Simulation summary

Task: estimate the DFT (r2SCAN) result for the Sn_Ga–V_N pair in wurtzite gallium mononitride (net spin 0 μB at charge +2 and 1 μB at charge +1) (remark: such barriers missed their lab check, and real ones can be far lower).
Answer: height of the crossing point above the initial-state minimum in the configuration coordinate diagram, hole capture at q = +1 0.54 eV

Q: What does r2SCAN-D4//ωB97X-D3(BJ) give for electron-impact dissociative attachment of TiF(NH3) gas forming Ti(NH3) and F⁻ (remark: not checked against measurements; a ground state's spin is unsure)?
A: The thermochemical threshold at 0 K is 3.33 eV.

Q: What does optB88-vdW//r2SCAN+rVV10 give for the reaction HfCl4 → HfCl3* + Cl* at a full inhibitor layer of ethanol (bound by EtOH → C2H5O* + ½ H2; 4.7 per nm²), less one molecule per cell, on pristine Cu(111) (1.48 nm² cell) (remark: not checked against measurements; includes a rearrangement of the surface; the inhibitors move aside, over an unknown barrier)?
A: The activation barrier from the adsorbed state is 0.41 eV.

Q: What does harmonic transition-state theory on optB88-vdW//rev-vdW-DF2 give for the reaction TaH2(Cp)* → TaH(Cp)* + H* on Si-terminated TaSi2(10-12) (remark: the same calculation in rev-vdW-DF2 missed its lab check on barriers)?
A: The log10(k_rev/s⁻¹) at 300 °C, per site at unit coverages is 9.8.

Task: estimate the ωB97X-D3(BJ) result for gaseous AlBr2 (name: aluminium dibromide).
Answer: distance from central Al to ligand Br 2.255 Å and angle between two Al–Br bonds 118 °

Q: What does PBEsol on rescaled r2SCAN geometries give for a free-standing (100) slab, 0.77 nm thick, of nickel monosilicide (#62) (12 atomic layers, both faces Si-terminated and cut 0.87 Å above the next Ni layer, with 5.4 H atoms/nm² adsorbed in an ordered layer on the top face, 300 K, current along [010]) (remark: not checked against measurements)?
A: The ballistic conductance per unit width at E − EF = -0.2 eV is 6.57 G₀/nm, the ballistic conductance per unit width at E − EF = -0.1 eV is 6.43 G₀/nm, the ballistic conductance per unit width at E − EF = +0.1 eV is 5.26 G₀/nm and the ballistic conductance per unit width at E − EF = +0.2 eV is 3.97 G₀/nm.

Task: estimate the ωB97M-V/SMD//B3LYP-D4 with no outer waters and a literature proton hydration energy result for the aqueous half-reaction [Ni(OH)(H2O)5]²⁺ + e⁻ ⇌ [Ni(OH)(H2O)5]⁺ (remark: this method missed its lab check; the method's mean absolute error on like measurements is 0.49 V; a ligand is largely a radical, so the oxidation state is only formal).
Answer: standard electrode potential relative to the standard hydrogen electrode (SHE) 2.35 V

Task: estimate the harmonic transition-state theory on r2SCAN+rVV10//rev-vdW-DF2 result for the reaction cyclo[CH(SiI2)CHCHCHCH]* → (Cp)* + SiI2* on Si-terminated Mo3Si(110) (remark: the same calculation in rev-vdW-DF2 missed its lab check on barriers; the barrier may be too low, as DFT didn't follow the whole path; the barrier may be far too high, as the path may not begin at the reactant's lowest pose).
Answer: log10 of the forward rate coefficient in s⁻¹ at 200 °C 1.9, log10 of the forward rate coefficient in s⁻¹ at 300 °C 4.0, log10 of the forward rate coefficient in s⁻¹ at 400 °C 5.4 and log10(k_rev/s⁻¹) at 300 °C, per site at unit coverages 5.8

Task: estimate the hybrid DFT (HSE06) result for the W_Hf–H_i pair in monoclinic hafnium dioxide (in its lowest form at each charge) (remark: the supercell may bias an open shell's anisotropy; not checked against measurements).
Answer: shift of the defect formation energy on -1.5% hydrostatic volume change, q = +1, Fermi level pinned at the valence band maximum -35 meV, shift of the defect formation energy on +1.5% hydrostatic volume change, q = +1, Fermi level pinned at the valence band maximum 20 meV, strain-induced shift in formation energy under -2% in-plane biaxial strain on (001), q = +1, EF = E_VBM -72 meV, strain-induced shift in formation energy under +2% in-plane biaxial strain on (001), q = +1, EF = E_VBM 16 meV, strain-induced shift in formation energy for charge state q = +1 with EF at the valence band maximum, uniaxial stress along [100], ε = -1% -24 meV and strain-induced shift in formation energy for charge state q = +1 with EF at the valence band maximum, uniaxial stress along [100], ε = +1% 18 meV

Q: What does scalar-relativistic r2SCAN give for the Li + S system (two neutral atoms in free space) (lowest electronic state found, relative to the separate atoms) (remark: not checked against measurements)?
A: The interaction energy ΔE_int at 0.25 Å is 805.5 eV, the interaction energy ΔE_int at 0.3 Å is 568.5 eV, the interaction energy ΔE_int at 0.35 Å is 408.6 eV, the interaction energy ΔE_int at 0.4 Å is 296.7 eV, the interaction energy ΔE_int at 0.45 Å is 217.6 eV and the interaction energy ΔE_int at 0.5 Å is 161.3 eV.

Q: What does HSE06 on r2SCAN geometries give for an In atom (bonded to 5 O at 2.08 to 2.16 Å) in amorphous indium gallium zinc oxide with an atomic ratio of In:Ga:Zn = 1:3:2 (defect-free, quenched sample 4) (remark: such values missed their lab check, which had only other elements; a learned potential made the glass)?
A: The indium-115 quadrupolar coupling C_Q is 162 MHz.

Q: What does PBE0-D3(BJ)//ωB97X-D3(BJ) give for the gas-phase dissociative electron attachment e⁻ + Si(nPr)(OMe)3 → Si(OMe)3⁻ + nPr (remark: not checked against measurements)?
A: The thermochemical threshold at 0 K is 2.51 eV.

Task: estimate the ωB97M-V//ωB97X-D3(BJ) result for the reaction of SiHCl3 with (CH3)2NNH2 to form SiCl3NHN(CH3)2 and H2 in the gas phase.
Answer: enthalpy change of the reaction at 298 K -69.7 kJ/mol, ΔG of reaction at 100 °C and 1 bar -49.5 kJ/mol, ΔG of reaction at 200 °C and 1 bar -43.7 kJ/mol, ΔG of reaction at 300 °C and 1 bar -38.2 kJ/mol and ΔG of reaction at 400 °C and 1 bar -32.8 kJ/mol

Task: estimate the optB88-vdW//r2SCAN+rVV10 result for the reaction Ru(tmm)(CO)3 → Ru(tmm)(CO)2* + CO* (Ru(tmm)(CO)3 = tricarbonyl(trimethylenemethane)ruthenium) at a full inhibitor layer of ethanethiol (bound by EtSH → C2H5S* + ½ H2; 5.0 per nm²) on TiN(100) (clean surface) (1.78 nm² cell) (remark: not checked against measurements; a higher saddle may lie on the way; from a constrained structure, not a true saddle).
Answer: apparent barrier (transition state vs. separated reactants) 1.32 eV and ΔETS = ETS(with inhibitor) − ETS(without inhibitor), best site on each surface 1.89 eV

Task: estimate the RPBE//r2SCAN+rVV10 result for the reaction O-H* + SiMe3(NC4H8) → O-SiMe3* + pyrrolidine (first ligand exchange) on silanol-terminated SiO2(101) in the α-cristobalite structure, αOH = 4.9 OH/nm² (single silanols only) (1.63 nm² cell) (remark: not checked against measurements; the by-product is still bonded).
Answer: E(adsorbed products) − E(separated reactants), before desorption 0.73 eV

Task: estimate the ωB97M-V//ωB97X-D3(BJ) result for dissociative electron attachment to gas-phase ZrF4(PH3) yielding ZrF3(PH3)⁻ + F (remark: not checked against measurements; a ground state's spin is unsure).
Answer: thermochemical threshold at 0 K 6.13 eV

Task: estimate the r2SCAN + a Boltzmann size-effect model result for Ta3B2 (#127) ((111) top surface, current along [10-1], single crystal with fully diffuse surfaces) (remark: not checked against measurements; its bulk resistivity comes from a calculation that missed its lab check).
Answer: film resistivity ρ at t = 5 nm, T = 295 K 25.8 μΩ cm, film resistivity ρ at t = 10 nm, T = 295 K 18.4 μΩ cm and film resistivity ρ at t = 20 nm, T = 295 K 14.2 μΩ cm

Q: What does ωB97X-D3(BJ) give for the gas-phase ligand exchange Cu(acac)2 + SiH3N(CH3)2 → Cu(N(CH3)2)(acac) + SiH3OC(CH3)(CHC(CH3)(O)) (acac: acetylacetonate)?
A: The length of the reacting Cu–O bond in the first reactant is 1.92 Å, the Mayer bond order (MBO) of the reactive Cu–O bond in the first reactant is 1.16, the Hirshfeld charge q_Cu in reactant 1 is 0.65 e, the length of the silicon–nitrogen bond that reacts in the second reactant is 1.72 Å, the MBO of the reacting Si–N bond in reactant 2 is 1.11 and the Hirshfeld partial charge on the Si atom of the second reactant is 0.34 e.

Q: What does B3LYP-D4/C-PCM with 12 explicit outer waters give for aqueous-phase C3H4NS⁺ (singlet; ligand, in any protonation state: thiazole)?
A: The average number of hydrogen bonds donated to outer-sphere water molecules is 1 and the average number of H-bonds accepted from outer-shell waters is 0.0.

Q: What does DD-PBE0 on HSE06 geometries give for the Mg_Ga–V_O pair in β-gallia (#12) (charge 0, spin 1/2, on the O site with 3 Ga at a mean 1.91 Å and the Ga site with 6 O at a mean 2.00 Å, about C1 symmetry, nucleus: O with 3 Ga at 1.88 to 2.04 Å and 1 Mg at 2.11 Å, 4.26 Å from the atom with the most spin) (remark: this charge is never the stable one)?
A: The ¹⁷O A_iso is -15.1 MHz, the b(¹⁷O) in A∥ = a + 2b is -1.64 MHz, the quadrupolar coupling constant χ of oxygen-17 is -3.64 MHz and the net spin within the atom's Voronoi cell is 0.013 electrons.

Task: estimate the r2SCAN+rVV10 result for the reaction O-H* + HfCp2Me2 → O-Hf(C5H5)Me2* + CpH (HfCp2Me2 = bis(cyclopentadienyl)dimethylhafnium) on W native oxide, modeled as a-WO3 with 4.1 OH/nm² (1.46 nm² cell) (remark: this method missed its lab check on barriers; a higher saddle may lie on the way; an unconfirmed saddle; one patch of a glass that a learned potential made).
Answer: activation barrier from the adsorbed state 1.22 eV and apparent barrier (transition state vs. separated reactants) 0.27 eV

Q: What does B2GP-PLYP-D3(BJ)//ωB97X-D3(BJ) give for the gas-phase dissociation SiF4(NH3) → SiF3(NH3) + F (remark: not checked against measurements)?
A: The bond strength (BDE, 0 K) is 6.81 eV.

Q: What does rev-vdW-DF2//PBE0-D3(BJ) give for the gas-phase reaction CH3CH(CH3)NCHCHNC(CH2)CH3 → CH3CHNCHCHNC(CH2)CH3 + CH3?
A: The reaction enthalpy ΔrH at T = 298 K is 267.7 kJ/mol.

Task: estimate the DFT-PBEsol result for a single Ru adatom on Ta(110) with Cr in a quarter of its top layer (remark: the added element's arrangement is assumed).
Answer: shortest distance to an Ta atom at the transition state of the lowest-barrier hop 2.34 Å, adatom z coordinate at the saddle point of the easiest hop, with the clean surface's topmost atom at z = 0 1.77 Å, atoms-in-molecules (AIM) charge at the saddle point of the minimum-barrier hop -0.75 e and absolute Hirshfeld spin moment of the adatom at the saddle point of the easiest hop 0.01 Bohr magnetons

Q: What does PBEsol on r2SCAN+rVV10 geometries give for a polar o-phase (Pca21) Hf0.5Zr0.5O2 (011) film with 8 layers of metal ions and vacuum on both sides (polar axis c, Hf and Zr in alternate planes, with 1 NH3 taken up on each face per 37 Å² cell) (remark: not checked against measurements)?
A: The energy of the parent bulk crystal relative to the bulk monoclinic (P21/c) phase is 55.2 meV per cation.

Q: What does optB86b-vdW give for a parallel bilayer of H-MoTe2 in AbA BcB stacking (under a vertical pressure of 0.5 GPa, sites lettered from the bottom, anions in capitals) (remark: not checked against measurements)?
A: The absolute VBM position (referenced to the vacuum above) is -4.998 eV and the CBM energy referenced to the top-surface vacuum level is -4.029 eV.

Task: estimate the rev-vdW-DF2 result for the Rh(cyclo[CCHCHCHCH])(CO)2 surface species on (211)-oriented rhodium (remark: this method missed its lab check).
Answer: E_form using solid Rh and CH4, H2O and H2 gases as references 6.04 eV

Q: What does HSE06-D3(BJ)//r2SCAN+rVV10 give for the etch step (*Ge)3GeH + HCl(g) → (*Ge)3GeCl + H2(g) (HCl replacing H) on (111) surface of germanium with every outermost atom terminated by a single hydrogen atom (1.25 nm² cell) (remark: r2SCAN+rVV10 missed its lab check on barriers)?
A: The activation energy from the adsorbed state is 1.28 eV, the E(TS) − E(separated reactants) is 1.10 eV, the Ea,rev (from adsorbed products) is 1.85 eV and the overall barrier height (greatest energy of any state above any preceding one, desorption steps included) is 1.28 eV.

Q: What does PBEsol on r2SCAN geometries give for an Sn atom inserted into amorphous WN (relaxed from the largest voids, mean over sites) (remark: the same calculation in r2SCAN missed its lab check; a learned potential made the glass; other atoms move most in some hops; the glass settled further at some sites; single hops understate the barrier to diffusion)?
A: The lowest barrier for a single hop is 1.57 eV and the formation energy of the saddle-point configuration of the lowest-barrier hop, with μ_Sn = E(bulk Sn) is 3.13 eV.

Q: What does r2SCAN+rVV10 give for AlMe3 adsorbed on AlN(0001), with three F for every four top Al atoms (coverage 1.00 per nm², intact) (remark: the slab has an unscreened polarization field; a bond of the surface opens)?
A: The deformation energy of the surface is 1.87 eV, the adsorbate contribution to the deformation energy is 2.98 eV, the interaction energy between the deformed adsorbate and the deformed surface is -8.34 eV and the nonlocal dispersion contribution to the adsorption energy is -0.41 eV.

Task: estimate the DD-PBE0 on HSE06 geometries result for the point defect Fe_In in bixbyite indium sesquioxide (#206) (charge 0, spin 5/2, on the In site with 6 O at a mean 2.19 Å, about C2 symmetry, nucleus: O with 3 In at 2.12 to 2.19 Å and 1 Fe at 2.16 Å, 2.16 Å from the atom with the most spin, mean of 2 alike).
Answer: ¹⁷O A_iso -7.19 MHz, b(¹⁷O) in A∥ = a + 2b -3.07 MHz, quadrupolar coupling constant χ of oxygen-17 1.30 MHz and net spin within the atom's Voronoi cell 0.083 electrons

Q: What does rev-vdW-DF2 give for Al(N(CH3)2)(CH3) adsorbed on Mo(321)?
A: The adsorbate net charge from Bader charge analysis is 0.04 e, the work-function difference between the surface with and without the adsorbate, one adsorbate per 1.11 nm² is -0.44 eV and the harmonic ν_max of the adsorbate is 2988 cm-1.